ωB97X-D3(BJ) run on gaseous Zn(CF3)2, name: bis(trifluoromethyl)zinc finished: Zn–C interatomic distance (central atom to ligand) = 1.988 Å, bond angle ∠(C–Zn–C) = 180 deg